Calculated properties

Crystal; Symmetry; Method; Result
HfZr₂NbN₄; #10; DFT (r2SCAN); "average Bader charge of Hf 2.14 e; average Bader charge of Zr 1.98 e; average Bader charge of Nb 1.69 e; average Bader charge of N -1.95 e"
BaAlSi₅O₂N₇; #1; DFT (r2SCAN); "average Bader charge of Ba 1.61 e; average Bader charge of Al 2.53 e; average Bader charge of Si 3.22 e; average Bader charge of O -1.71 e; average Bader charge of N -2.40 e"